Calculated properties

We ran DFT-PBEsol on ilmenite LiNbO<sub>3</sub> and found that its VRH shear modulus G is 39.93 GPa, its modulus of elasticity (Hill average) is 104.2 GPa, its elastic stiffness constant C<sub>11</sub> is 219.8 GPa, its elastic stiffness constant C<sub>12</sub> is 108.1 GPa, its elastic stiffness constant C<sub>13</sub> is 20.90 GPa and its elastic stiffness constant C<sub>33</sub> is 125.4 GPa. Measurements on LiNbO3 (R3c) find a shear modulus of 68 GPa and a Young's modulus of 170 GPa.

We ran RPBE on tetragonal rutile VO<sub>2</sub>(100) surface (4.5 Å film) and found that its density of electronic states g(E) within roughly 0.2 eV on either side of the Fermi level is 0.376 states/eV per atom, its spin polarisation near the Fermi level is 99.96 % and its maximum atom-resolved spin moment is 1.042 Bohr magnetons.

We ran DFT-PBEsol on TaNb2N3 (space group R32) (under -1% of biaxial strain in the (0001) plane) and found that its theoretical highest occupied to lowest unoccupied eigenvalue gap is 0.000 eV.

We ran DFT-PBEsol on the (001) surface of hydrophilite (CaCl<sub>2</sub>) (6.2 Å film) and found that its E<sub>vac</sub> − E<sub>CBM</sub> is 1.74 eV.

When the Ni<sub>Zn</sub> defect in MgZnO<sub>2</sub> (space group P3m1) (1 in 9) is calculated with RPBE, the net spin magnetisation per cell is 2 Bohr magnetons and the maximum atom-resolved spin moment is 1.584 Bohr magnetons.

When the Pd<sub>Li</sub> defect in rock-salt LiF (1 in 27) is calculated with WC, the net spin magnetisation per cell is 1 Bohr magnetons and the maximum atom-resolved spin moment is 0.816 Bohr magnetons.

When LiZn(110) surface (space group Pm-3m) (12.9 Å film) is calculated with PET-OMat-S (machine-learned potential), the surface energy per unit area is 0.58 J/m^2.

We ran PET-MAD-S 1.6 (machine-learned potential) on TaWN<sub>2</sub>(100) surface (space group Imm2) (8.8 Å film) and found that its surface energy per unit area is 2.42 J/m^2.